CaNiSi₂ (No. 63), (110) surface, outermost layer Ca, subsurface Si by r²SCAN -> E_vac − EF 3.0 eV
Cu₂ZrTe₃ (No. 12), N_Te, 4i, frac. coords. 0.08 0 0.82, growth conditions minimizing the defect's E_form by r2SCAN+rVV10 with HSE06 band edges -> formation energy for EF in the middle of the band gap 1.41 eV
Rb2In2(Te4O10)(TeO3)2 (P-1), interstitial H, in the growth that favours it most by r2SCAN with HSE06 band edges -> formation energy for EF in the middle of the band gap 0.47 eV
CdInAsS (R3m), As vacancy, in the growth that favours it most by r2SCAN+rVV10 with HSE06 band edges (remark: further charges may be stable) -> formation energy at the VBM for charge state +3 1.51 eV, formation energy at the VBM for charge state +2 1.71 eV, formation energy at the VBM for charge state +1 1.31 eV, formation energy at the VBM for charge state 0 1.94 eV, formation energy at the VBM for charge state -1 2.68 eV
Nb₄CoSi (No. 124), (001) surface, outermost layer CoSi, subsurface 4 Nb by r²SCAN -> E_vac − EF 4.3 eV
SiC, P migration by the vacancy mechanism, 4H, on Si's site, paired with a vacancy of Si, charge -2, unpaired electrons: 1 by RPA+ on HSE06's orbitals (remark: The program warned of gap_may_close and lost_moment; this method missed its lab check) -> migration barrier in the (0 0 1) plane 3.33 eV
Ba₂CaTe₃ (No. 164), Teᵢ by r2SCAN+rVV10 with HSE06 band edges -> emission FWHM at 300 K for electron capture in charge state +1 0.29 eV
Co₇NiSi₁₆ (No. 225), dilute B_Si by r²SCAN -> ΔH_soln (at solute saturation) 1.74 eV, solute relaxation volume -4.7 Å³ per solute atom
Sb₂S₃ (No. 12), N_S, 4i Wyckoff site with reduced coordinates (0.15, 0, 0.17) by r2SCAN+rVV10 with HSE06 band edges (remark: further charges may be stable) -> (-/+) CTL above the VBM 0.15 eV, (-/+) CTL below the CBM 1.62 eV
Mg₂SnSiAs₄ (No. 82), V_Sn by HSE06 (remark: further charges may be stable) -> (4-/3-) CTL above the VBM 1.88 eV, (4-/3-) CTL below the CBM 0.01 eV
PdPtAgZn (No. 99), (100) surface, outermost layer half a plane of PdPt, subsurface AgZn by r²SCAN -> perpendicular relaxation of the outermost palladium atoms away from the slab's central plane -0.16 angstrom, perpendicular relaxation of the outermost platinum atoms away from the slab's central plane -0.30 angstrom
diamond (C), Nᵢ by HSE06 -> zero-phonon transition energy for hole capture by the q = -1 defect 4.00 eV, relaxation energy for hole capture in charge state -1 0.07 eV, photoluminescence peak energy for radiative recombination of a valence-band hole with the defect in charge state -1 3.94 eV, emission bandwidth at 300 K for hole capture by a center of charge -1 0.14 eV